binary-encounter-Bethe (BEB) theory on G0W0 levels//ωB97X-D3(BJ) gives gaseous CClI2 (name: chlorodiiodomethyl radical) (remark: this method missed its lab check) a peak total electron-impact ionisation cross-section of 16.3 Å². HSE gives Cr on Ga's site in wurtzite GaN (space group P63mc) (charge -1, spin 2, about C3v symmetry, nucleus: N with 3 Ga at 1.89 to 1.91 Å and 1 Cr at 2.10 Å, 2.1 Å from the atom with the most spin, mean of 3 alike) an isotropic part of the nitrogen-14 hyperfine tensor of -0.15 MHz, a dipolar hyperfine coupling T of ¹⁴N (A∥ = A_iso + 2T) of -0.33 MHz, a ¹⁴N nuclear quadrupole coupling constant of -1.67 MHz, a quadrupole asymmetry parameter of 0.24 and a site spin magnetisation (Voronoi-cell integration) of 0.047 electrons. LC-ωPBE-D3(BJ)/SMD//B3LYP-D4 gives the aqueous InCl2(H2O)-OIn(OH)2(H2O) + H2O2 reaction (In–O cleaved, etchant O–O bond preserved, In2O3 cluster model) (3 additional explicit H₂O, etchant at 1 mol L⁻¹, path starting with binding of the new group at the metal center) (remark: this method missed its lab check; includes the metal's uptake of water; the metal may hold too few waters; forms with a further bridge, which can be much lower, were left out) a Gibbs free energy of the reactant complex relative to the separated reactants at 25 °C of -35.5 kJ mol⁻¹, a G_rel of the 1st TS (forming In–O bond, 25 °C, zero at separated reactants) of -19.2 kJ mol⁻¹, a free-energy difference at 25 °C (first intermediate, with the bond intact and a non-water entering group attached to the metal, minus separated reactants) of -37.0 kJ mol⁻¹, a relative Gibbs energy ΔG of INT2 (bond uncleaved, incoming non-water group bound to the metal, 25 °C, separated reactants as zero) of -33.9 kJ mol⁻¹, a relative Gibbs energy of TS3 (In-O scission, 25 °C, separated reactants = 0) of -1.1 kJ mol⁻¹ and a ΔG of the product complex vs. separated reactants (25 °C) of -15.8 kJ mol⁻¹. HSE predicts that a Pd-on-La substitution in rhombohedral LaAlO3 (space group R-3c, No. 167) (chemical potentials referenced to the elemental phases) (remark: a hybrid suits this metal reservoir poorly; not checked against measurements) has a formation energy (charge -3, Fermi level at VBM) of 18.70 eV. r2SCAN on HSE06 geometries gives a substitutional Cu impurity in Ge (at the measured lattice, charge 0, spin 1/2, about Cs symmetry, nucleus: Ge with 1 Cu at 2.30 Å and 3 Ge at 2.45 Å, 2.3 Å from the atom with the most spin) (remark: probably depends on the cell's size; sensitive to the k-mesh) a site spin magnetisation (Voronoi-cell integration) of 0.003 electrons. RPBE gives Ru replacing Si at the Σ5 (310) symmetric tilt boundary about [001] in fluorite-structured CoSi2 (area per solute atom of 0.89 nm²) (remark: not checked against measurements; the host has moments that may be an artifact; the fracture surfaces are metastable) a Rice-Wang strengthening energy per solute atom (positive = strengthening, negative = embrittling), solute left at its as-cleaved site of 0.45 eV. HSE predicts that a complex of a Si-on-Al substitution and an O vacancy defect in theta-Al2O3 (charge 0, spin 1/2, on the Al site with 4 O at a mean 1.77 Å and the O site with 3 Al at a mean 1.79 Å, about C1 symmetry, nucleus: O with 4 Al at 1.79 to 2.01 Å, 2.01 Å from the atom with the most spin) has a ¹⁷O Fermi contact term of -51.6 MHz, an anisotropic ¹⁷O hyperfine coupling constant b (A∥ = a + 2b) of -5.30 MHz, a ¹⁷O quadrupole coupling constant of -1.21 MHz, a quadrupole asymmetry parameter of 0.14, a site spin magnetisation (Voronoi-cell integration) of 0.048 electrons and a PAW-sphere s spin population of the atom of 0.006 electrons. RPBE ΔSCF on r2SCAN+rVV10 geometries gives a surface Ni atom (bonded to 5 Si, and to I of the adsorbate; 0.3 Å above the adsorbate-free surface's top heavy atom) beside intact adsorbed HI on clean NiSi(010) (Pnma setting, b the shortest axis) (adsorption density 0.89 nm⁻²) (remark: its lab check passed, but had no case like this; the thin slab distorts; the surface is metastable, as it has a lower form; its calibration, in a metal, may not carry over; at best metastable, as a reacted form is lower) a BE(Ni 2p3/2) relative to the Fermi edge with single-line experimental calibration of 852.74 eV. PBEsol at r2SCAN's lattice gives a complex of a C-on-O substitution and an Y-on-Hf substitution in ferroelectric orthorhombic HfO2 (q = 0, 4-coordinate O site, point group C1) a C-O bond distance at the defect site of 1.445 Å. HSE06 on r2SCAN geometries predicts that Si on Sb's site at the Al core of the 30° Shockley partial in AlSb (space group F-43m) (Burgers vector 1/6⟨112⟩, line along ⟨110⟩, glide plane (111), core structure: glide set, with its core atoms paired along the line, one defect per 17.5 Å of line) (remark: not checked against measurements) has a stable q (core site, EF − EV = Eg/2) of -1 e and a lowest-formation-energy charge state in the bulk crystal, EF at midgap of -1 e. harmonic transition-state theory on RPBE//rev-vdW-DF2 predicts that the reaction Rh(C2H4)2(Cp)* → Rh(C2H4)2* + (Cp)* on Rh(100) (remark: the barrier may be too low, as DFT didn't follow the whole path) has a log10 of the reverse rate constant in s⁻¹ at 300 °C, per site at unit coverages of -1.2 and a log₁₀ of the surface reaction probability per collision from the gas phase at 300 °C of 0.0. HSE06-D3//r2SCAN+rVV10 gives dicobalt hexacarbonyl tert-butylacetylene adsorbed on bare Cu2O(111) (not dissociated, surface concentration 0.81E14 cm-2) (remark: not checked against measurements; partly dissociated, with a bond stretched by over 18%; the surface is metastable, as it has a lower form; a bond of the surface opens) an E_slab+ads − E_slab − E_ads,free of -1.54 eV. G0W0@ωB97X-D3(BJ)//ωB97X-D3(BJ) gives gaseous IrMe(CO)4 (name: tetracarbonyl(methyl)iridium) (remark: not checked against measurements) a negative of the energy of occupied level 13 relative to vacuum, counted from the highest, degenerate levels grouped of 35.1 eV. ωB97X-D3(BJ) predicts that the RuF5 + CH3OH → Ru(CH3O)F4 + HF protolysis transition state in the gas phase (multiplicity 4) has a bond-forming H···F distance of 1.06 Å and a Mayer bond order of the forming H-F bond of 0.64. r2SCAN on HSE06 geometries gives a complex of a Mg-on-Ti substitution and a Mg-on-Ti substitution in rutile TiO2 (charge -1, spin 1/2, about C1 symmetry, nucleus: O with 1 O at 1.32 Å, 2 Mg at 2.03 to 2.25 Å and 1 Ti at 2.56 Å, 1.32 Å from the atom with the most spin) (remark: this charge is never the stable one; the sign means little, as η is near 1) a ¹⁷O quadrupole coupling constant of 15.5 MHz. HSE gives an Ir-on-Sn substitution in rutile SnO2 (space group P42/mnm, No. 136) (charge +2, spin 1/2, about D2h symmetry, nucleus: O with 1 Ir at 1.87 Å and 2 Sn at 2.24 Å, 1.87 Å from the atom with the most spin, mean of 2 alike) a ¹⁷O HFC principal value Aii (lowest in magnitude) of 2.36 MHz, a ¹⁷O A-tensor eigenvalue of intermediate magnitude of -22.8 MHz, a ¹⁷O principal hyperfine coupling constant (largest in magnitude) of 45.0 MHz and a core-polarization contribution to the ¹⁷O isotropic hyperfine coupling constant of -6.25 MHz.